Simulation summary

DFT-r2SCAN predicts that Pd4Mg7La3 in C2/m, no. 12 has a lanthanum 5d density of states at the Fermi energy per eV per lanthanum atom of 1.20, a lanthanum 4f density of states at the Fermi energy per eV per lanthanum atom of 0.12 and a palladium 4d density of states at the Fermi energy per eV per palladium atom of 0.13.

r2SCAN+rVV10 predicts that Rh3PtTe8 in C2/m, no. 12 has a platinum 5d density of states at the Fermi energy per eV per platinum atom of 0.11, a rhodium 4d density of states at the Fermi energy per eV per rhodium atom of 0.29, a tellurium 5s density of states at the Fermi energy per eV per tellurium atom of 0.012 and a tellurium 5p density of states at the Fermi energy per eV per tellurium atom of 0.46.

r2SCAN+rVV10 gives Nb2IrS6 in C2/m an iridium 5d density of states at the Fermi energy per eV per iridium atom of 0.049, a niobium 4d density of states at the Fermi energy per eV per niobium atom of 0.44 and a sulfur 3p density of states at the Fermi energy per eV per sulfur atom of 0.074.

DFT-r2SCAN gives Zr3Ru2Ir in P4/mmm a zirconium 4d density of states at the Fermi energy per eV per zirconium atom of 0.34, a ruthenium 4d density of states at the Fermi energy per eV per ruthenium atom of 0.42 and an iridium 5d density of states at the Fermi energy per eV per iridium atom of 0.47.

r2SCAN+rVV10 predicts that Pb4Cs3Cl12 in Im-3, no. 204 has a lead 6s density of states at the Fermi energy per eV per lead atom of 0.24, a lead 6p density of states at the Fermi energy per eV per lead atom of 0.041 and a chlorine 3p density of states at the Fermi energy per eV per chlorine atom of 0.18.

DFT-r2SCAN gives Pd2SbTe in P-6m2, no. 187 a palladium 4d density of states at the Fermi energy per eV per palladium atom of 0.33, an antimony 5s density of states at the Fermi energy per eV per antimony atom of 0.13, an antimony 5p density of states at the Fermi energy per eV per antimony atom of 0.45, a tellurium 5s density of states at the Fermi energy per eV per tellurium atom of 0.046 and a tellurium 5p density of states at the Fermi energy per eV per tellurium atom of 0.55.

DFT-r2SCAN predicts that Mn5SiB2 in I4/mcm, no. 140 has a manganese 3d density of states at the Fermi energy per eV per manganese atom of 0.72, a silicon 3p density of states at the Fermi energy per eV per silicon atom of 0.15 and a boron 2p density of states at the Fermi energy per eV per boron atom of 0.089.

DFT-r2SCAN gives HfCo4Sn in F-43m a hafnium 5d density of states at the Fermi energy per eV per hafnium atom of 0.16, a cobalt 3d density of states at the Fermi energy per eV per cobalt atom of 1.45, a tin 5s density of states at the Fermi energy per eV per tin atom of 0.022 and a tin 5p density of states at the Fermi energy per eV per tin atom of 0.065.

DFT-r2SCAN predicts that Nb2Ta4Si3C3 in C2/c, no. 15 has a tantalum 5d density of states at the Fermi energy per eV per tantalum atom of 0.39, a niobium 4d density of states at the Fermi energy per eV per niobium atom of 0.46, a silicon 3p density of states at the Fermi energy per eV per silicon atom of 0.23 and a carbon 2p density of states at the Fermi energy per eV per carbon atom of 0.090.

DFT-r2SCAN gives Cr2VSi in P4_2/mmc, no. 131 a vanadium 3d density of states at the Fermi energy per eV per vanadium atom of 0.73, a chromium 3d density of states at the Fermi energy per eV per chromium atom of 0.76 and a silicon 3p density of states at the Fermi energy per eV per silicon atom of 0.092.

DFT-r2SCAN gives Mg3ZnGa in C2/m a zinc 3d density of states at the Fermi energy per eV per zinc atom of 0.004, a gallium 4s density of states at the Fermi energy per eV per gallium atom of 0.073 and a gallium 4p density of states at the Fermi energy per eV per gallium atom of 0.47.

DFT-r2SCAN gives AlRuNiV in F-43m, no. 216 a vanadium 3d density of states at the Fermi energy per eV per vanadium atom of 0.46, a nickel 3d density of states at the Fermi energy per eV per nickel atom of 0.093, a ruthenium 4d density of states at the Fermi energy per eV per ruthenium atom of 0.19 and an aluminum 3p density of states at the Fermi energy per eV per aluminum atom of 0.086.

r2SCAN+rVV10 predicts that CePaTe4 in Imm2 has a cerium 5d density of states at the Fermi energy per eV per cerium atom of 0.14, a cerium 4f density of states at the Fermi energy per eV per cerium atom of 0.11, a protactinium 6d density of states at the Fermi energy per eV per protactinium atom of 0.12, a protactinium 5f density of states at the Fermi energy per eV per protactinium atom of 0.77, a tellurium 5s density of states at the Fermi energy per eV per tellurium atom of 0.004 and a tellurium 5p density of states at the Fermi energy per eV per tellurium atom of 0.066.

r2SCAN+rVV10 predicts that SnAg3Y2Te6 in C2/m, no. 12 has a silver 4d density of states at the Fermi energy per eV per silver atom of 0.061, an yttrium 4d density of states at the Fermi energy per eV per yttrium atom of 0.085, a tin 5s density of states at the Fermi energy per eV per tin atom of 0.27, a tin 5p density of states at the Fermi energy per eV per tin atom of 0.066, a tellurium 5s density of states at the Fermi energy per eV per tellurium atom of 0.007 and a tellurium 5p density of states at the Fermi energy per eV per tellurium atom of 0.24.

DFT-r2SCAN gives ZnRhTi6 in Pm-3, no. 200 a titanium 3d density of states at the Fermi energy per eV per titanium atom of 0.89, a rhodium 4d density of states at the Fermi energy per eV per rhodium atom of 0.25 and a zinc 3d density of states at the Fermi energy per eV per zinc atom of 0.025.

DFT-r2SCAN predicts that Mn2YSi2 in I4/mmm, no. 139 has an yttrium 4d density of states at the Fermi energy per eV per yttrium atom of 0.32, a manganese 3d density of states at the Fermi energy per eV per manganese atom of 0.59 and a silicon 3p density of states at the Fermi energy per eV per silicon atom of 0.10.

DFT-r2SCAN predicts that Sc4BiTe2Se in P2/m, no. 10 has a bismuth 6s density of states at the Fermi energy per eV per bismuth atom of 0.005, a bismuth 6p density of states at the Fermi energy per eV per bismuth atom of 0.071, a scandium 3d density of states at the Fermi energy per eV per scandium atom of 1.01, a tellurium 5s density of states at the Fermi energy per eV per tellurium atom of 0.004, a tellurium 5p density of states at the Fermi energy per eV per tellurium atom of 0.070 and a selenium 4p density of states at the Fermi energy per eV per selenium atom of 0.028.

DFT-r2SCAN gives Zn8TiHf3 in P3m1, no. 156 a hafnium 5d density of states at the Fermi energy per eV per hafnium atom of 0.71, a titanium 3d density of states at the Fermi energy per eV per titanium atom of 0.66 and a zinc 3d density of states at the Fermi energy per eV per zinc atom of 0.011.

DFT-r2SCAN gives ZnCd3Rb2F12 in R-3m, no. 166 a cadmium 4d density of states at the Fermi energy per eV per cadmium atom of 0.21, a zinc 3d density of states at the Fermi energy per eV per zinc atom of 0.50 and a fluorine 2p density of states at the Fermi energy per eV per fluorine atom of 0.27.

DFT-r2SCAN gives ScFe4Ge6 in Fmm2 a scandium 3d density of states at the Fermi energy per eV per scandium atom of 0.075, an iron 3d density of states at the Fermi energy per eV per iron atom of 0.24, a germanium 4s density of states at the Fermi energy per eV per germanium atom of 0.003 and a germanium 4p density of states at the Fermi energy per eV per germanium atom of 0.029.

DFT-r2SCAN gives Sn3Ti5B in P6_3/mcm, no. 193 a titanium 3d density of states at the Fermi energy per eV per titanium atom of 1.15, a tin 5s density of states at the Fermi energy per eV per tin atom of 0.004, a tin 5p density of states at the Fermi energy per eV per tin atom of 0.12 and a boron 2p density of states at the Fermi energy per eV per boron atom of 0.16.

DFT-r2SCAN predicts that RhRu3Hf4 in I4/mmm, no. 139 has a hafnium 5d density of states at the Fermi energy per eV per hafnium atom of 0.39, a ruthenium 4d density of states at the Fermi energy per eV per ruthenium atom of 0.37 and a rhodium 4d density of states at the Fermi energy per eV per rhodium atom of 0.79.

DFT-r2SCAN predicts that SnPdMg2 in Pmmn, no. 59 has a palladium 4d density of states at the Fermi energy per eV per palladium atom of 0.12, a tin 5s density of states at the Fermi energy per eV per tin atom of 0.059 and a tin 5p density of states at the Fermi energy per eV per tin atom of 0.41.

DFT-r2SCAN gives BiSn3Sc2 in I4_1/amd, no. 141 a scandium 3d density of states at the Fermi energy per eV per scandium atom of 0.56, a tin 5s density of states at the Fermi energy per eV per tin atom of 0.042, a tin 5p density of states at the Fermi energy per eV per tin atom of 0.26, a bismuth 6s density of states at the Fermi energy per eV per bismuth atom of 0.046 and a bismuth 6p density of states at the Fermi energy per eV per bismuth atom of 0.24.